First-principles data

According to r2SCAN+rVV10, Cs2CdInOF5 [I4mm] has a formation enthalpy of -2.62 eV atom⁻¹.
According to HSE06 hybrid DFT, RaGa4O7 [P63/m] has a calculated minimum direct energy gap of 4.69 eV.
According to r2SCAN meta-GGA, the (321) facet of AgNi4O8 [I4/m] has a workfunction of 6.11 eV.
According to r2SCAN meta-GGA, thallium antimony sulfide (TlSbS2) [R-3] has a shear elastic modulus of 9 GPa and an E-modulus of 24 GPa.
At the r2SCAN meta-GGA level, Ca4LaPd15 [P4/mmm] shows a shear elastic modulus of 36 GPa and an E-modulus of 98 GPa.
According to r2SCAN meta-GGA, the (001) facet of YHf2VO8 [I-42m] has a surface formation energy of 0.94 J m-2.
At the r2SCAN meta-GGA level, sodium digermanate (Na2Ge2O5) [Ima2] shows a ρ_calc of 4.63 g/cm3, a signed distance to the hull of all other phases (positive above) of 101 meV/atom and a crystal binding energy relative to isolated atoms of 4.50 eV atom⁻¹.
At the r2SCAN+rVV10 level, ordered Sc1.5Al0.5N [P63/mmc] shows a formation enthalpy of -1.62 eV atom⁻¹.
At the DFT (PBEsol) level, FeB-type zirconium monosilicide shows a magnetic moment of 0.00 Bohr magnetons per atom.
At the r2SCAN+rVV10 level, Se2S7 [P31] shows a compression modulus of 10 GPa.
According to r2SCAN meta-GGA, SrAg35 [P-6m2] has a cell volume per atom of 17.8 Å³ per atom.
According to r2SCAN meta-GGA, the (10-1) facet of ScZrCo2Si2 [P21/m] has a surface formation energy of 1.77 J m-2.
According to RPBE, the (0001) facet of Pb6Zr15N10 [P-3m1] (remark: on (0001), next to Pb) has a RPBE energy barrier for dissociative chemisorption of H2O(g) of 2.26 eV, a RPBE energy of the H2O dissociation transition state relative to the gas-phase molecule and clean surface of 2.26 eV and an E_ads(dissociated H2O, adjacent fragments, RPBE) of 2.03 eV.
According to r2SCAN meta-GGA, the (102) facet of CoPdPt2 [P4/mmm] has a surface formation energy of 1.72 J m-2.
At the r2SCAN meta-GGA level, NaAgGeF6 [P321] shows an energy gain upon hole self-trapping of 1.45 eV and a hole polaron level depth (ε_pol − E_VBM) of 3.04 eV.
According to r2SCAN+rVV10, Na2SbAsO6 [R3] has a formation enthalpy of -1.75 eV atom⁻¹.